First-principles data

Formula & Case & Method & Remark & Transition-state destabilisation relative to the clean surface, both energies referenced to the gas (positive = less stable) [eV] \\
\hline
reaction RuCl2(CO)3* + H* → RuCl(CO)3* + HCl* on Ru/Si-terminated CsCl-type RuSi(110) precovered with 10.3 H per nm² & 0.97 nm² surface supercell & rev-vdW-DF2 & this method missed its lab check on clean surfaces' barriers; the clean surface was searched harder than the layer & 1.44 \\
adsorbed HCHO → adsorbed HCO + adsorbed H on Ru(0001) bearing 1.9 adsorbed chd per nm² & 1.59 nm² cell, chd: 1,3-cyclohexadiene & RPBE//rev-vdW-DF2 & the clean surface's cell may differ in width & -0.01 \\
the reaction CH3CH2OH* → CH3CH2O* + H* on Mo(110) precovered with 2.3 (EtCp) per nm² & 1.75 nm² cell & r²SCAN+rVV10//rev-vdW-DF2 & the same calculation in rev-vdW-DF2 missed its lab check on clean surfaces' barriers; it binds differently on the clean surface; the clean surface's cell may differ in width & 0.44 \\
reaction Ru(dmbd)(CO)3* → Ru(dmbd)(CO)2* + CO* on Al-terminated RuAl(100) precovered with 1.2 dmbd per nm² & 1.61 nm² cell, dmbd: 2,3-dimethylbutadiene & RPBE//rev-vdW-DF2 & the barrier may be far too high, as the path may not begin at the reactant's lowest pose; the saddle has no imaginary mode on a rigid slab; it binds differently on the clean surface & 0.73 \\
splitting of surface-bound Si2Cl6 into surface-bound SiCl2SiCl3 and Cl on the Co/Si-terminated (100) face of CoSi already carrying 20.5 adsorbed cobalt atoms per square nanometer & 1.17 nm² surface supercell & rev-vdW-DF2 & this method missed its lab check on clean surfaces' barriers; it binds differently on the clean surface; further bonds break past the saddle & 0.77 \\
the reaction Al(C2H5)3* → Al(C2H5)2* + C2H5* on Al-terminated Al3Ta(110) precovered with 17.2 Al per nm² & 1.4 nm² cell & rev-vdW-DF2 & this method missed its lab check on clean surfaces' barriers; the surface itself rearranges; the clean surface's value is doubtful & 0.60 \\
reaction Ni(EtCp)2* → Ni(EtCp)* + (EtCp)* on Al/Ni-terminated NiAl(110) precovered with 7.3 CH3 per nm² & 1.64 nm² surface supercell & RPBE//rev-vdW-DF2 & the barrier may be too high, as the path starts above the reactants' lowest state; a lower path, on which other bonds change too, may exist; the clean surface's value is doubtful & 2.79 \\
NbCl5* → NbCl4* + Cl* on the Si-terminated NbSi2(10-12) surface with 6.5 CH3/nm² preadsorbed & 1.53 nm² surface supercell & rev-vdW-DF2 & this method missed its lab check on clean surfaces' barriers; the surface itself rearranges; the layer rearranges into a higher form than its reference, and a lower one may exist; may include a further rebuilding of the surface; getting through the layer probably has a higher barrier; it binds differently on the clean surface & 2.29 \\